compound & space group & case & functional & remark & result \\
\hline
triclinic SnZnCu$_2$S$_3$Se & P1, no. 1 & +2% [010] uniaxial strain & PBEsol & - & atomic volume 20.3 Å^3/atom \\
monoclinic Mg$_3$Ge$_2$CN$_6$ & C2/m, no. 12 & - & LDA & doubtful: it includes the strain energy of another functional's geometry & ΔH$_{mix}$ relative to MgCN$_2$ (R$\bar{3}$m) and MgGeN$_2$ (R$\bar{3}$m) 398.4 meV per atom \\
tetragonal Ru$_2$CaSrGe$_2$ & P4mm, no. 99 & - & r²SCAN & doubtful & phonon-limited in-plane resistivity ρ$_{ab}$ at 300 K 45.50 μΩ cm; phonon-limited resistivity along the c axis at 300 K 262.8 μΩ cm; electron-phonon interaction constant lambda 0.187; electronic mean free path ℓ at 300 K 8.532 nm \\
monoclinic GaAl$_3$Ca$_2$Te$_8$ & Pm, no. 6 & - & PBEsol & doubtful & static k value 14.8 \\
hexagonal Al$_3$RhZr$_3$Ge$_2$ & P$\bar{6}$2m, no. 189 & - & HSE06 & - & density of states N(E) averaged over approximately E$_F$ ± 0.2 eV 0.532 states/eV per atom \\
orthorhombic GaAl$_3$C$_2$O$_2$ & Fmm2, no. 42 & +0.8% [010] uniaxial strain & HISS & - & atomic volume 11.2 Å^3/atom \\
orthorhombic AlGa$_3$P$_2$As$_2$ & Cmm2, no. 35 & - & r²SCAN & - & isotropic shear modulus μ (Hill approximation) 52.08 GPa; E$_{Hill}$ 128.8 GPa; Poisson's ratio (Hill) 0.237; H$_V$ (empirical estimate) 7.865 GPa; polycrystalline P-wave velocity 5.912 km/s \\
ScGe2SbSe4S & Cm & - & HSE12+SOC & - & atomic volume 25.5 Å^3/atom \\